crystal, method, remark, index of refraction at 1550 nm
Sb0.38Se0.36Te0.2As0.06 glass, r2SCAN with HSE06's shift, a learned potential made the glass, 3.884
Te0.61Ge0.27As0.12 glass, r2SCAN with HSE06's shift, a learned potential made the glass, 4.479
Ge0.44Te0.34As0.22 glass, r2SCAN with HSE06's shift, a learned potential made the glass, 4.884
amorphous Sb41Te59, r2SCAN with HSE06's shift, a learned potential made the glass, 5.085
Sb0.55Se0.28Ge0.09Te0.08 glass, r2SCAN with HSE06's shift, a learned potential made the glass, 4.862
Se0.43Te0.29Ge0.28 glass, r2SCAN with HSE06's shift, a learned potential made the glass, 3.022
Te0.72Si0.28 glass, r2SCAN with HSE06's shift, a learned potential made the glass, 2.948
amorphous As23Sb23Se54, r2SCAN with HSE06's shift, a learned potential made the glass, 3.190
As0.47Se0.31Ge0.22 glass, r2SCAN with HSE06's shift, a learned potential made the glass, 3.456
Ge0.5Te0.39Si0.11 glass, r2SCAN with HSE06's shift, a learned potential made the glass, 4.485
Ge0.4Te0.31As0.29 glass, r2SCAN with HSE06's shift, a learned potential made the glass, 4.688
Se0.72Ge0.28 glass, r2SCAN with HSE06's shift, a learned potential made the glass, 2.457
amorphous Sb30Te38Se32, r2SCAN with HSE06's shift, a learned potential made the glass, 4.172
"As-Se-Te glass (40 at.% Se and 20 at.% Te, balance As)", r2SCAN with HSE06's shift, a learned potential made the glass, 3.301
Se0.46S0.31Ge0.23 glass, r2SCAN with HSE06's shift, a learned potential made the glass, 2.286
S0.54Ge0.31As0.15 glass, r2SCAN with HSE06's shift, a learned potential made the glass, 2.522
Se0.55Ge0.25Sb0.2 glass, r2SCAN with HSE06's shift, a learned potential made the glass, 3.398
Te0.63Ga0.29Se0.08 glass, r2SCAN with HSE06's shift, a learned potential made the glass, 3.842
amorphous Ge39As23Se31Te7, r2SCAN with HSE06's shift, a learned potential made the glass, 3.865
amorphous Ga19Ge14Te67, r2SCAN with HSE06's shift, a learned potential made the glass, 4.037
Se0.55Ge0.26Si0.19 glass, r2SCAN with HSE06's shift, a learned potential made the glass, 2.764
amorphous Ge42As22S27Te9, r2SCAN with HSE06's shift, a learned potential made the glass, 3.641
Te0.44As0.21Ge0.2P0.15 glass, r2SCAN with HSE06's shift, a learned potential made the glass, 4.423
amorphous Si50S50, r2SCAN with HSE06's shift, a learned potential made the glass, 2.319